formula, symmetry, case, method, remark, result
AlB2N3, Cm, -, GGA-PBE, -, V/N 8.8 Å^3/atom
(100) LaMnSi surface, P4/nmm, 10.0 Å film, AM05, -, calculated energy gap 0.00 eV
ordered InSe0.5S0.5, R3m, "As_S, 1 in 7", DFT-LDA, doubtful: it includes the strain energy of another functional's geometry, energy of substitution 1.53 eV
Heusler FeCo2In, Fm-3m, -, DFT-LDA, -, avg. Fermi velocity vF 4.948 10⁵ m/s; highest spin magnetic moment among all atomic sites 2.911 Bohr magnetons
ordered Si0.5Ge0.375Sn0.125, P3m1, "Bi_Sn, 1 in 4", GGA-PBEsol, -, cell parameter a 3.988 angstrom; unit cell dimension c 13.26 angstrom; avg. dopant–NN distance (4 neighbors) 2.689 angstrom; volumetric strain based on volume per atom 0.921 %
(010) ordered In0.25Al0.75As surface, Cm, 4.1 Å film, GGA-PBE, doubtful: it includes the strain energy of another functional's geometry, surface energy per unit area 0.51 J m⁻²
wurtzite MgTe, -, "neutral V_Mg, 36-atom cell", GGA-PBE, -, mean outward NN displacement Δr around the defect -0.060 angstrom; max. displacement of host atoms 0.130 angstrom
CrNbS4, Cm, "free-standing 2D crystal, 1 layer", PBE+D3(BJ), -, magnetic moment per atom 0.16 μB/atom